Calculated properties

MgYAgCu (space group F-43m, No. 216) was studied in HSE06, where its average DOS within approximately ±0.4 eV of the Fermi level equals 0.583 states/eV per atom.
Within HSE06, a substitutional copper impurity at the palladium site (CuPd) (site 2 of 2) in TiPd3 (space group I4/mmm, No. 139) (1 in 24) is found to have an average DOS within approximately ±0.4 eV of the Fermi level of 0.328 states/eV per atom.
Nb2C (space group Pnma, No. 62) was studied in PBEsol, where its average DOS within approximately ±0.4 eV of the Fermi level equals 0.477 states/eV per atom, its polycrystalline shear modulus in the Voigt-Reuss-Hill approximation equals 123.0 GPa, its VRH Young's modulus equals 315.2 GPa, its Poisson's ratio (Hill) equals 0.281, its longitudinal sound speed in the polycrystalline material equals 7.130 km/s and its shear sound speed (polycrystalline) equals 3.934 km/s.
Within LDA, TiMo2NbS8 (space group Imm2, No. 44) is found to have an average DOS within approximately ±0.4 eV of the Fermi level of 0.345 states/eV per atom and a highest spin magnetic moment among all atomic sites of 0.000 μ_B.
Within r2SCAN+rVV10, Ir substituting for Fe (site 1 of 2) in 6H-BaFeO3 (space group P63/mmc) (1 in 6) is found to have an average DOS within approximately ±0.4 eV of the Fermi level of 0.189 states/eV per atom, a DOS spin polarization near E_F of -20.81 %, a total spin magnetic moment of the cell of 22.98 μ_B and a highest spin magnetic moment among all atomic sites of 3.912 μ_B.
A neutral ruthenium-site vacancy (VRu) (site 2 of 3) in TiRu3P2 (space group Pmc21, No. 26) (24-atom cell) was studied in PBEsol, where its average DOS within approximately ±0.4 eV of the Fermi level equals 0.617 states/eV per atom.
A neutral yttrium-site vacancy (VY) in YCu4P2 (space group P42/mnm, No. 136) (28-atom cell) was studied in HISS, where its average DOS within approximately ±0.4 eV of the Fermi level equals 0.129 states/eV per atom.
A neutral neodymium-site vacancy (VNd) in hexagonal NdH3O3 (28-atom cell) was studied in OFR2, where its average DOS within approximately ±0.4 eV of the Fermi level equals 0.435 states/eV per atom, its DOS spin polarization near E_F equals 81.09 %, its total spin magnetic moment of the cell equals 6 μ_B and its highest spin magnetic moment among all atomic sites equals 1.924 μ_B.
Hf substituting for Sc in CrB-type ScSi (space group Cmcm) (1 in 14) was studied in vdW-DF, where its average DOS within approximately ±0.4 eV of the Fermi level equals 0.534 states/eV per atom.
Pt3PdNi4 (space group P4mm) was studied in OFR2, where its average DOS within approximately ±0.4 eV of the Fermi level equals 1.326 states/eV per atom, its DOS spin polarization near E_F equals -41.60 % and its highest spin magnetic moment among all atomic sites equals 0.840 μ_B.
LaFeAl11 (space group P-1, No. 2) was studied in LDA, where its average DOS within approximately ±0.4 eV of the Fermi level equals 0.466 states/eV per atom.
Within optB88-vdW, Y2Pd3AgAl4 (space group C222, No. 21) is found to have an average DOS within approximately ±0.4 eV of the Fermi level of 0.607 states/eV per atom.
Within r2SCAN, Y9In3O2 (space group P-3m1) is found to have an average DOS within approximately ±0.4 eV of the Fermi level of 0.786 states/eV per atom.
Within r2SCAN+SOC, LaAu9Zn3 (space group P-1, No. 2) is found to have an average DOS within approximately ±0.4 eV of the Fermi level of 0.333 states/eV per atom.
Neutral molybdenum on the tantalum site (MoTa) (next to 3 Co, 4 Mo and 1 Ru) in Ta4Mo2RuCo (space group R-3m, No. 166) (32-atom cell) was studied in HSE06, where its average DOS within approximately ±0.4 eV of the Fermi level equals 0.273 states/eV per atom, its DOS spin polarization near E_F equals 28.06 %, its total spin magnetic moment of the cell equals 6.055 μ_B and its highest spin magnetic moment among all atomic sites equals 1.870 μ_B.
Within MS0, a substitutional silicon impurity at the molybdenum site (SiMo) in MoAs2 (space group C2/m, No. 12) (1 in 12) is found to have an average DOS within approximately ±0.4 eV of the Fermi level of 0.398 states/eV per atom.
Within HSE06, V7SiAl4C4 (space group C2/m) (close pair) is found to have an average DOS within approximately ±0.4 eV of the Fermi level of 0.378 states/eV per atom.
Sn substituting for Al (next to 4 Al and 8 Pt) in Pt4CuAl3 (space group C2/m) (1 in 12) was studied in r2SCAN, where its average DOS within approximately ±0.4 eV of the Fermi level equals 0.267 states/eV per atom.
Within HSE12s, a substitutional yttrium impurity at the zirconium site (YZr) (site 1 of 4) in Zr5Te6 (space group P-3m1, No. 164) (1 in 15) is found to have an average DOS within approximately ±0.4 eV of the Fermi level of 0.497 states/eV per atom.
Within LDA, NiPd2Si4 (space group C2/m, No. 12) is found to have an average DOS within approximately ±0.4 eV of the Fermi level of 0.319 states/eV per atom.
Within r2SCAN, neutral interstitial nitrogen (N_{i}) in CuMn4GaSe8 (space group I-4m2, No. 119) (28-atom cell) is found to have an average DOS within approximately ±0.4 eV of the Fermi level of 0.336 states/eV per atom, a DOS spin polarization near E_F of 95.70 %, a total spin magnetic moment of the cell of 31 μ_B and a highest spin magnetic moment among all atomic sites of 4.133 μ_B.
Within OFR2, Ti4SiC2S (space group P-6m2, No. 187) is found to have an average DOS within approximately ±0.4 eV of the Fermi level of 0.371 states/eV per atom.
Within r2SCAN+SOC, a neutral rhodium-site vacancy (VRh) in LaRh2Zn3 (space group P6/mmm, No. 191) (36-atom cell) is found to have an average DOS within approximately ±0.4 eV of the Fermi level of 0.502 states/eV per atom.
A neutral aluminum-site vacancy (VAl) (site 2 of 2) in TiAgAl2 (space group I-4m2, No. 119) (36-atom cell) was studied in r2SCAN+D3(BJ)-ATM, where its average DOS within approximately ±0.4 eV of the Fermi level equals 0.746 states/eV per atom.